First-principles data

Within GGA-PBEsol, trigonal Cu2HfP2 (No. 164) (-1.5% biaxial strain in the (0001) plane) (remark: without LO-TO splitting) is found to have a highest-frequency Γ mode without LO–TO splitting of 363 cm^-1.
Within PET-OMat-S (machine-learned potential), tetragonal Au7Co (No. 139) (remark: not the ground state) is found to have a ΔE_f of 0.1 eV per atom.
Within N12, ε-FeSi is found to have a cell volume per atom of 11 Å³ per atom.
Within EAM (force field), CoAgCu3 (R3m) (remark: without LO-TO splitting) is found to have a highest-frequency Γ mode without LO–TO splitting of 271 cm^-1.
1T-NbS2 (No. 164) (-2.4% uniaxial strain along [1-100]) was studied in rev-vdW-DF2, where its cell volume per atom equals 19 Å³ per atom.
Within WC, orthorhombic Cd3STe2 (No. 44) is found to have a theoretical direct band gap of 0.589 eV.
Within DFT-LDA, tetragonal AsMnNi2 (No. 123) is found to have a mean density of states in a window of roughly ±0.4 eV centred on E_F of 0.695 states/eV per atom and a largest atomic spin magnetic moment of 2.628 Bohr magnetons.
tetragonal AgFLaSb (No. 129) was studied in r²SCAN (remark: doubtful: the gap is so narrow that the bands may be crossed or inverted), where its theoretical bandgap equals 0.1 eV.